Calculated properties

- hydroxylated m-HfO<sub>2</sub>(-111) slab with 2.3 singly coordinated and 2.3 bridge-bonded OH groups per nm² of surface, Zr atom (in Cl3Zr; bonded to 3 Cl, and to 3 O of the surface) of reacted ZrCl4 (split into Cl3Zr (on Hf and O) and Cl (on Hf)), coverage = 0.76/nm2: r²SCAN+rVV10 (remark: other products may be lower) shortest bond length Zr-Cl 2.36 Å, longest bond length Zr-Cl 2.57 Å, shortest bond length Zr-O (to the surface) 2.01 Å, longest bond length Zr-O (to the surface) 2.24 Å, height above the adsorbate-free surface's top heavy atom 0.4 Å
- α-quartz SiO2(0001) with 9.7 geminal silanols per nm², Zr atom (bonded to 4 Cl, and to 2 O of the surface) of intact adsorbed ZrCl4, coverage 0.70 per nm²: r²SCAN+rVV10 shortest bond length Zr-Cl 2.33 Å, longest bond length Zr-Cl 2.46 Å, shortest bond length Zr-O (to the surface) 2.33 Å, longest bond length Zr-O (to the surface) 2.42 Å, height above the adsorbate-free surface's top heavy atom 1.8 Å